Calculated properties

PBEsol on HSE06 geometries predicts that Mn on Hf's site in monoclinic HfO2 (P21/c) (charge +1, spin 2, about C1 symmetry, nucleus: O with 1 Mn at 1.93 Å and 2 Hf at 2.14 to 2.24 Å, 1.93 Å from the atom with the most spin) (remark: the ground state is unsure) has an a_iso(¹⁷O) of -0.99 MHz, an anisotropic ¹⁷O hyperfine coupling constant b (A∥ = a + 2b) of 4.13 MHz, a ¹⁷O quadrupolar coupling constant C_Q of -4.24 MHz and a Voronoi atomic spin population ρ of 0.125 electrons.
DD-PBE0 on HSE06 geometries gives Cu substituting for Si in low quartz (silica) (charge 0, spin 3/2, about C2 symmetry, nucleus: O with 2 Si at 1.61 Å, 4.25 Å from the atom with the most spin, mean of 2 alike) an a_iso(¹⁷O) of -2.83 MHz, an anisotropic ¹⁷O hyperfine coupling constant b (A∥ = a + 2b) of -0.85 MHz, a ¹⁷O quadrupolar coupling constant C_Q of -5.48 MHz and a Voronoi atomic spin population ρ of 0.013 electrons.